First-principles data

| Compound | Space group | Case | Method | Remark | Result |
|---|---|---|---|---|---|
| diamond cubic Si | Fd-3m | Sn on Si's site next to interstitial Fe, charge +1, spin 3/2, about C2v symmetry, nucleus: Sn with 4 Si at 2.53 to 2.61 Å and 1 Fe at 2.76 Å, part of the defect, 2.76 Å from the atom with the most spin | r2SCAN on HSE06 geometries | - | net spin on the atom (in its Voronoi cell) 0.060 electrons |
| HfO2 | Pca21 | vacancy of O, charge +1, spin 1/2, on the O site with 3 Hf at a mean 2.10 Å, about C1 symmetry, nucleus: Hf with 7 O at 2.04 to 2.26 Å, 6.47 Å from the atom with the most spin | PBEsol on HSE06 geometries | the electron may be partly the host's own | net spin on the atom (in its Voronoi cell) 0.005 electrons |
| 4H-SiC | P63mc | B on C's site next to interstitial O, 4H polytype, charge +2, spin 1/2, on the quasi-cubic site of C, about Cs symmetry, nucleus: Si with 3 C at 1.84 to 1.86 Å and 1 B at 1.96 Å, 1.96 Å from the atom with the most spin, mean of 2 alike | HSE06 | - | net spin on the atom (in its Voronoi cell) 0.092 electrons; net s spin on the atom (in its PAW sphere) 0.003 electrons; net p spin on the atom (in its PAW sphere) 0.057 electrons; net d spin on the atom (in its PAW sphere) 0.015 electrons |
| low quartz (silica) | - | B dopant on a Si site neighboring a P dopant on a Si site (BSi–PSi), charge -1, spin 1/2, about C1 symmetry, nucleus: P with 4 O at 1.60 to 1.75 Å, part of the defect and with the most spin | DD-PBE0 on HSE06 geometries | this charge is never the stable one | net spin on the atom (in its Voronoi cell) 0.524 electrons |